crystal, case, theory, remark, core-level Ga 2p binding-energy shift (relative to its element's mean in the defect-free film) [eV]
"InGaZnO₄ (amorphous, low density, 4.75 g/cm³)", "Ga atom (neighbours O at 1.83, 1.86, 1.86 and 1.93 Å; nearest metal In at 2.99 Å), defect-free quenched configuration #3", LAK ΔSCF on r²SCAN geometries, not checked against measurements; a learned potential made the glass, -0.03